First-principles data

Sr2Ru2NiIrAs4 [C222]
functional: PBEsol+DMFT
calculated band gap: 0.00 eV

SnInTlZnP₄ [I-4, tetragonal]
functional: r2SCAN+rVV10
formation energy: -0.17 eV/atom

ordered Ta₀.₅Nb₀.₅PtS₃Se [Cm, monoclinic]
functional: TPSS
calculated band gap: 0.00 eV

Al₂SSe₂ [Cc, monoclinic], biaxially strained by -1% in the (010) plane
functional: DD-r2SCANH
calculated band gap: 4.47 eV

LiGeF₃ [R3m, rhombohedral]
functional: DD-r2SCANH
calculated band gap: 7.93 eV

PtHfGe₂ [P4/nmm, tetragonal]
functional: PET-OMat-S (machine-learned potential)
remark: without LO-TO splitting
highest zone-center phonon frequency: 196 cm-1

Mg₅CaP₄ [P-3m1, trigonal]
functional: r2SCAN+D3(BJ)-ATM
remark: doubtful: it includes the strain energy of another functional's geometry
formation energy: -0.97 eV/atom

CaC2-type BaO₂, -2% axial strain in the [100] direction
functional: HSE06
calculated band gap: 3.90 eV